DFT results

Calculations on TiC on InGaAs2(110) with r2SCAN yield an interface energy of 0.85 J/m².
Calculations on erbium monosulfide in contact with diamond(111) with r2SCAN with HSE06 band edges (remark: this method failed its lab check; 4f levels left out) yield an electron barrier of 4.43 eV and a hole barrier of 0.87 eV.
Calculations on cadmium diphosphide (100) (Pna21) with a platinum diselenide (0001) (P-3m1) overlayer with r2SCAN+rVV10 (remark: this method failed a lab check: work of separation) yield a work of separation of 0.42 J/m².
Calculations on Pm-3n V3Sb(111) on P-3m1 La2O2S(0001) with r2SCAN+rVV10 yield a shortest distance across of 1.92 Å and an interface dipole of 1.61 eV.
Calculations on lutetium oxide (100) (Ia-3) with a Ba3GeO(010) (Pnma) overlayer with r2SCAN+rVV10 yield a work of separation of 2.03 J/m², a shortest distance across of 2.12 Å and an interface dipole of 0.68 eV.
With r2SCAN, we obtain for Pd2Ge in contact with 3C-SiC(100) an interface energy of 1.26 J/m².
Calculations on indium phosphide (110) (F-43m) with an indium arsenide (110) (F-43m) overlayer with r2SCAN+rVV10 yield a work of separation of 1.54 J/m², a shortest distance across of 2.54 Å and an interface dipole of -0.12 eV.
With r2SCAN, we obtain for N replacing Si at the interface between C49-TiSi2(010) and Si(001) (0.84×10¹⁴ cm⁻²) (remark: another sort of site lies lower; the contact is strongly strained; an idealized interface; this method failed its lab check) a segregation energy (from the interior of Si) of -2.63 eV and a segregation energy (from the interior of C49-TiSi2) of -2.41 eV.
With r2SCAN, we obtain for niobium in contact with cadmium sulfide (10-10) an interface energy of -0.45 J/m².
Calculations on NaInSe2(10-14) (R-3m) with a germanium(100) (Fd-3m) overlayer with r2SCAN+rVV10 yield a work of separation of 0.77 J/m², a shortest distance across of 2.58 Å and an interface dipole of 0.96 eV.
Calculations on Hf2Ga3 in contact with germanium(100) with r2SCAN yield an interface energy of 0.90 J/m².
Calculations on niobium in contact with silicon(110) with r2SCAN yield an interface energy of -0.14 J/m².
Calculations on an iridium trisilicide gate electrode on a-Al2O3 with r2SCAN (remark: a learned potential made the glass) yield a work function of the parted electrode of 4.720 eV and a unrelaxed work of separation of 1.569 J/m².
With r2SCAN, we obtain for PtAl2 on AlN(0001) an interface energy of 2.04 J/m².
Calculations on molybdenum diselenide (0001) (P63/mmc) covered by CaMg2As2(0001) (P-3m1) with r2SCAN+rVV10 with HSE06 band edges yield a valence offset (film less substrate) of 0.99 eV and a conduction offset (film less substrate) of 1.43 eV.
Calculations on Fm-3m ScB12(111) on P-3m1 PtTe2(0001) with r2SCAN+rVV10 yield a work of separation of 1.02 J/m², a shortest distance across of 2.28 Å and a contact potential of 0.71 eV.
With r2SCAN+rVV10, we obtain for Im-3m Fe(110) on I41/a SrMoO4(112) (remark: this method failed a lab check: work of separation) a work of separation of 1.22 J/m².
With r2SCAN+rVV10 with HSE06 band edges, we obtain for the 2D heterostructure PbFI/tin diselenide an electron barrier from the lower sheet into the upper of 0.894 eV.
With r2SCAN+rVV10, we obtain for Ti5Al2C3(0001) (R-3m) with a Pd3Sn(111) (Pm-3m) overlayer a work of separation of 4.19 J/m², a shortest distance across of 2.46 Å and a contact potential of -0.01 eV.
With r2SCAN+rVV10, we obtain for tungsten disilicide (110) (I4/mmm) with a Ti5Al2C3(0001) (R-3m) overlayer a work of separation of 5.03 J/m², a shortest distance across of 2.53 Å and a contact potential of 0.53 eV.
With HSE06, we obtain for Cl as an interstitial at the interface of PtSi(001) on Si(001) (0.84×10¹⁴ per cm²) (remark: another sort of site lies lower; an idealized interface; the same calculation in r2SCAN failed its lab check) an electron barrier of 0.89 eV and a hole barrier of 0.26 eV.
With r2SCAN+rVV10 with HSE06 band edges, we obtain for a V3S(101) (I-42m) contact on indium niobate (010) (P2/c) (remark: this method failed a lab check: a barrier's change between two metals on one substrate) an electron barrier of 0.62 eV and a hole barrier of 4.25 eV.
With r2SCAN+rVV10 with HSE06 band edges, we obtain for antimony trisulfide (100) (Pnma) covered by titanium dioxide (112) (I41/amd) a valence offset (film less substrate) of -2.62 eV and a conduction offset (film less substrate) of -0.81 eV.
Calculations on Li on AlGaAs2(110) with r2SCAN yield an interface energy of -2.39 J/m².